Task: estimate the GGA-PBEsol result for PdPtZr2 (Cmmm).
Answer: electronic density of states near the Fermi level (within about 0.2 eV) 1.034 states/eV per atom, mean Fermi speed 4.537 10⁵ m/s, direction-averaged ωp 6.421 eV and mean ρ0 × λ over crystal directions 6.655 10⁻¹⁶ Ω m²

Q: What does MACE-MPA-0 (machine-learned potential) give for BeHgMnTe3 (Imm2) (remark: not the ground state)?
A: The bulk modulus B0 is 42 GPa.

Q: What does r²SCAN give for SnSb (R3m) (on the lattice of BiSb)?
A: The electronic density of states near the Fermi level (within about 0.2 eV) is 0.518 states/eV per atom and the mean Fermi speed is 8.840 10⁵ m/s.

Task: estimate the HSE result for SSiY2 (I4_1/amd).
Answer: theoretical band gap 0.00 eV

Task: estimate the r2SCAN+SOC result for Al2IrMoRu2 (I4mm).
Answer: theoretical band gap 0.00 eV

Q: What does GGA-PBEsol give for Ga4SiGeTe2 (I-4) (remark: doubtful)?
A: The me* is 0.04 mₑ.

Task: estimate the r²SCAN result for La2C2N4IBr (Pm).
Answer: formation enthalpy -1.28 eV per atom

Q: What does MACE-MPA-0 (machine-learned potential) give for Cu4Li2Pt (I4/mmm)?
A: The bulk modulus B0 is 86 GPa.

Task: estimate the GGA-PBEsol result for AsF6K (R-3) (uniaxial strain ε = +1.5% along [0001]).
Answer: E_strain 0.269 meV per atom and stress along the uniaxial loading direction (positive for tension) 0.358 GPa

Task: estimate the r²SCAN result for Sc2ZnGeN4 (I-4) (+0.8% biaxial strain in the (110) plane).
Answer: lowest q = 0 optical phonon frequency ν_opt (minus sign if imaginary) 174.7 1/cm, average high-frequency dielectric constant 6.083 and orientationally averaged refractive index in the long-wavelength limit 2.466

Q: What does r²SCAN give for InPS3Se (P1) (-1.5% uniaxial strain along [001])?
A: The lattice parameter a is 5.809 angstrom, the cell parameter along the b axis is 5.901 angstrom, the lattice parameter c is 6.009 angstrom, the ρ is 3.440 g/cm³, the mean NN distance is 2.151 angstrom and the minimum first-shell coordination distance d_min of S is 2.046 angstrom.

Task: estimate the SevenNet-l3i5 (machine-learned potential) result for Cu4BP (P4/mmm).
Answer: bulk modulus B0 154 GPa

Q: What does HSE give for CuHg2InSe4 (I-4) (-0.5% biaxial strain in the (001) plane)?
A: The volume is 26.9 Å³/atom.

Task: estimate the GGA-PBEsol result for As2CRb2 (C2/m).
Answer: volume 34.0 Å³/atom

Q: What does r²SCAN give for Rh3SbZn2 (P-3m1) (uniaxial strain ε = +3% along [11-20])?
A: The lattice parameter a is 4.337 angstrom, the lattice parameter c is 5.295 angstrom, the ρ is 10.59 g/cm³, the mean NN distance is 2.581 angstrom, the minimum first-shell coordination distance d_min of Sb is 2.628 angstrom and the largest Sb–ligand distance in the first coordination shell is 2.681 angstrom.

Q: What does MS-B86bl give for Hf2NbC3 (P-3m1)?
A: The electronic density of states near the Fermi level (within about 0.2 eV) is 0.252 states/eV per atom.

Task: estimate the r²SCAN result for CGe3NbSi3 (R3m).
Answer: lowest q = 0 optical phonon frequency ν_opt (minus sign if imaginary) 56.98 1/cm

Q: What does GGA-PBEsol give for Hf2P3Si (P-4m2)?
A: The electronic density of states near the Fermi level (within about 0.2 eV) is 0.257 states/eV per atom, the direction-averaged ωp is 4.025 eV, the bare in-plane plasma frequency ωp,ab is 4.735 eV, the ħω_p,c is 1.936 eV, the mean ρ0 × λ over crystal directions is 21.29 10⁻¹⁶ Ω m² and the resistivity–mean free path product in the basal plane is 15.72 10⁻¹⁶ Ω m².

Task: estimate the r²SCAN result for CsF6InZn (P312).
Answer: static εr 5.4

Q: What does BEEF-vdW give for In4N4SZn (R3m)?
A: The volume is 17.1 Å³/atom.

Task: estimate the optB86b-vdW result for Mg8Cu2AlZn (P422) (remark: doubtful: it includes the strain energy of another functional's geometry).
Answer: formation enthalpy -0.07 eV per atom

Q: What does LDA give for Ba2TiS2Te2 (I4/mmm)?
A: The electronic density of states near the Fermi level (within about 0.2 eV) is 0.208 states/eV per atom.

Task: estimate the r2SCAN+D3(BJ)-ATM result for GaGeKS3Se (P1) (remark: doubtful: it includes the strain energy of another functional's geometry).
Answer: formation enthalpy -0.86 eV per atom

Task: estimate the HSE result for Cu3Sn (P63/mmc) (+1% biaxial strain in the (0001) plane).
Answer: electronic density of states near the Fermi level (within about 0.2 eV) 0.207 states/eV per atom, E_strain 1.697 meV per atom and avg. in-plane stress (+ = tension) 1.854 GPa